NaRbH2O2 (space group Pm, #6), point defect Cs_{Rb}, 1 in 6 by PBE+D3 (remark: doubtful: it includes the strain energy of another functional's geometry) => energy of substitution 0.1 eV
gray tin (Sn), point defect P_{Sn}, 1 in 32 by PET-OMat-S (machine-learned potential) => energy of substitution 0.4 eV
anti-CdI2-type Ag2O, point defect Hg_{Ag}, 1 in 18 by DFT (LDA) (remark: doubtful: it includes the strain energy of another functional's geometry) => energy of substitution -0.9 eV
LiBO2 (space group P2_1/c, #14), point defect Cl_{O} (4-fold site), 1 in 16 by DFT (LDA) (remark: doubtful: it includes the strain energy of another functional's geometry) => energy of substitution 5.2 eV
Ti2ZrHfSi8 (space group Cm, #8), point defect Nb_{Ti}, 1 in 4 by DFT-r2SCAN => energy of substitution 0.5 eV
wurtzite AlN (space group P63mc), C substituting for N, 1 in 24 by DFT (LDA) (remark: doubtful: it includes the strain energy of another functional's geometry) => energy of substitution 5.6 eV
ZnSe (space group I-4m2, #119), point defect Bi_{Se}, under -1% of biaxial strain in the (001) plane, 1 in 16 by PET-MAD-S 1.6+D3(BJ) (machine-learned potential) => energy of substitution 3.0 eV
LiSb (space group P4/mmm, #123), point defect Ga_{Li}, 1 in 16 by PET-OMAD-S (machine-learned potential) => energy of substitution 1.3 eV